CCSD(T)//PBE0-D3(BJ) run on gas-phase reaction ZnMe(CH2SiMe3) → ZnMe + CH2SiMe3 (remark: the same calculation in ωB97M-V missed its lab check) finished: ΔH_diss(298 K) of the bond = 327.6 kJ/mol
PBE0-D3(BJ) run on gas-phase reaction SiCl(OH)3 → SiCl(OH)2 + OH (remark: not checked against measurements) finished: ΔH_diss(298 K) of the bond = 538.6 kJ/mol, entropy change of the reaction at 298 K and 1 bar = 166 J/(mol K)
PBE0-D3(BJ) run on gas-phase reaction TiF4(SMe2) → TiF4 + Me2S (remark: not checked against measurements) finished: ΔH_diss(298 K) of the bond = 51.4 kJ/mol, entropy change of the reaction at 298 K and 1 bar = 142 J/(mol K)
r2SCAN-D4//PBE0-D3(BJ) run on gas-phase reaction Ti(tBu)(OMe)3 → Ti(OMe)3 + tBu finished: ΔH_diss(298 K) of the bond = 199.3 kJ/mol
ωB97M-V//PBE0-D3(BJ) run on the gas-phase reaction ZnMe(NC4H8) → ZnMe + NC4H8, NC4H8: pyrrolidino (remark: not checked against measurements) finished: ΔH_diss(298 K) of the bond = 282.3 kJ/mol, reaction Gibbs free energy at 298 K and 1 bar = 236 kJ/mol, reaction Gibbs free energy at 500 K and 1 bar = 202 kJ/mol, reaction Gibbs free energy at 700 K and 1 bar = 167 kJ/mol
ωB97M-V//PBE0-D3(BJ) run on gas-phase reaction GeMe3(OH) → GeMe3 + OH (remark: not checked against measurements) finished: ΔH_diss(298 K) of the bond = 443.1 kJ/mol, reaction Gibbs free energy at 298 K and 1 bar = 399 kJ/mol, reaction Gibbs free energy at 500 K and 1 bar = 370 kJ/mol, reaction Gibbs free energy at 700 K and 1 bar = 340 kJ/mol
CCSD(T)//PBE0-D3(BJ) run on gas-phase reaction Ti(NEt2)(OMe)3 → Ti(OMe)3 + NEt2 (remark: not checked against measurements) finished: ΔH_diss(298 K) of the bond = 303.9 kJ/mol
ωB97M-V//PBE0-D3(BJ) run on gas-phase reaction Cu(dmae) → Cu + dmae, dmae: 2-dimethylaminoethoxo (remark: not checked against measurements) finished: ΔH_diss(298 K) of the bond = 302.2 kJ/mol, reaction Gibbs free energy at 298 K and 1 bar = 260 kJ/mol, reaction Gibbs free energy at 500 K and 1 bar = 231 kJ/mol, reaction Gibbs free energy at 700 K and 1 bar = 202 kJ/mol
ωB97M-V//PBE0-D3(BJ) run on the gas-phase reaction AsCl2(hmds) → AsCl2 + hmds, hmds: bis(trimethylsilyl)amido (remark: not checked against measurements) finished: ΔH_diss(298 K) of the bond = 311.0 kJ/mol, reaction Gibbs free energy at 298 K and 1 bar = 245 kJ/mol, reaction Gibbs free energy at 500 K and 1 bar = 200 kJ/mol, reaction Gibbs free energy at 700 K and 1 bar = 157 kJ/mol
r2SCAN-D4//PBE0-D3(BJ) run on the gas-phase reaction GeMe3(OSiH3) → GeMe3 + OSiH3 (remark: not checked against measurements) finished: ΔH_diss(298 K) of the bond = 444.1 kJ/mol
ωB97M-V//PBE0-D3(BJ) run on gas-phase reaction Ag(iPrCp) → Ag + iPrCp (remark: not checked against measurements) finished: ΔH_diss(298 K) of the bond = 140.8 kJ/mol, reaction Gibbs free energy at 298 K and 1 bar = 102 kJ/mol, reaction Gibbs free energy at 500 K and 1 bar = 74 kJ/mol, reaction Gibbs free energy at 700 K and 1 bar = 46 kJ/mol
ωB97M(2)//PBE0-D3(BJ) run on gas-phase reaction TiCp(NMe2)3 → TiCp(NMe2)2 + NMe2 (remark: not checked against measurements) finished: ΔH_diss(298 K) of the bond = 290.6 kJ/mol
r2SCAN-D4//PBE0-D3(BJ) run on gas-phase reaction TaCl4(NHtBu) → TaCl4 + NHtBu (remark: not checked against measurements) finished: ΔH_diss(298 K) of the bond = 314.7 kJ/mol
r2SCAN-D4//PBE0-D3(BJ) run on the gas-phase reaction WO(NEt2)4 → WO(NEt2)3 + NEt2 (remark: not checked against measurements) finished: ΔH_diss(298 K) of the bond = 235.5 kJ/mol
r2SCAN-D4//PBE0-D3(BJ) run on gas-phase reaction Rh(acac)(cod) → Rh(acac) + cod, acac: acetylacetonato, cod: 1,5-cyclooctadiene (remark: not checked against measurements; a ground state's spin is unsure) finished: ΔH_diss(298 K) of the bond = 398.7 kJ/mol
ωB97M(2)//PBE0-D3(BJ) run on the gas-phase reaction BH2(nPr) → BH2 + nPr (remark: not checked against measurements) finished: ΔH_diss(298 K) of the bond = 433.8 kJ/mol
r2SCAN-D4//PBE0-D3(BJ) run on the gas-phase reaction Ga(NCO)3 → Ga(NCO)2 + NCO (remark: not checked against measurements) finished: ΔH_diss(298 K) of the bond = 390.0 kJ/mol
CCSD(T)//PBE0-D3(BJ) run on the gas-phase reaction NbO(OH)3 → NbO(OH)2 + OH (remark: not checked against measurements) finished: ΔH_diss(298 K) of the bond = 496.0 kJ/mol
r2SCAN-D4//PBE0-D3(BJ) run on gas-phase reaction GaCl2(Me-amd) → GaCl(Me-amd) + Cl, Me-amd: N,N'-dimethylacetamidinato (remark: not checked against measurements) finished: ΔH_diss(298 K) of the bond = 432.1 kJ/mol
r2SCAN-D4//PBE0-D3(BJ) run on gas-phase reaction GaH3(thf) → GaH3 + THF, thf: tetrahydrofuran (remark: this method missed its lab check) finished: ΔH_diss(298 K) of the bond = 72.7 kJ/mol
ωB97M(2)//PBE0-D3(BJ) run on the gas-phase reaction GaBr3(OMe2) → GaBr3 + Me2O (remark: this method missed its lab check) finished: ΔH_diss(298 K) of the bond = 97.1 kJ/mol
CCSD(T)//PBE0-D3(BJ) run on the gas-phase reaction Rh(MeCp)(chd) → Rh(chd) + MeCp, chd: 1,3-cyclohexadiene (remark: not checked against measurements; a structure keeps a stray imaginary mode) finished: ΔH_diss(298 K) of the bond = 471.4 kJ/mol
ωB97M-V//PBE0-D3(BJ) run on gas-phase reaction GeCp2 → GeCp + Cp (remark: not checked against measurements) finished: ΔH_diss(298 K) of the bond = 271.7 kJ/mol, reaction Gibbs free energy at 298 K and 1 bar = 216 kJ/mol, reaction Gibbs free energy at 500 K and 1 bar = 177 kJ/mol, reaction Gibbs free energy at 700 K and 1 bar = 138 kJ/mol
PBE0-D3(BJ) run on the gas-phase reaction Ge(NMe2)2(OH)2 → Ge(NMe2)(OH)2 + NMe2 (remark: not checked against measurements) finished: ΔH_diss(298 K) of the bond = 287.0 kJ/mol, entropy change of the reaction at 298 K and 1 bar = 197 J/(mol K)